Crystal & Space group & Case & Method & Remark & Surface energy [J/m2] \\
\hline
Cd₃SeTe₂(100) surface & I-4m2 & 9.0 Å thin film & PBEsol & - & 0.3 \\
TiGeSi(110) surface & F222 & 6.3 Å thin film & PET-MAD-S 1.6 (machine-learned potential) & - & 1.6 \\
HfSiO4 & I-4m2 & (100) surface, 5.6 Å film & SevenNet-0+D3(BJ) (machine-learned potential) & - & 0.8 \\
L12 TiZn₃(111) surface & Pm-3m & 4.5 Å thin film & PBEsol & - & 1.4 \\
TiSnSe₄(110) surface & Imma & 10.4 Å thin film & PBEsol & - & 0.3 \\
NiCu₂(110) surface & Immm & 10.2 Å thin film & PW91 & doubtful: it includes the strain energy of another functional's geometry & 1.5 \\
YNiAl(10-10) surface & P-62m & 18.1 Å thin film & PBE & - & 1.5 \\
LaHg₂(11-20) surface & P6/mmm & 5.0 Å thin film & PBEsol & - & 0.9 \\